{"compound": "tetragonal NaLaMn2O6", "space_group": "P4/mmm, tetragonal", "system": "+0.8% strain applied along the [110] axis", "method": "DFT (PBEsol)", "remark": "not the ground state", "net spin moment [μB/atom]": 0.60}
{"compound": "CoMnO3", "space_group": "R-3", "method": "SCAN", "net spin moment [μB/atom]": 0.00, "expt.": "saturation moment per atom 0.144 μB (ilmenite, extrapolated to 0 K and infinite field)"}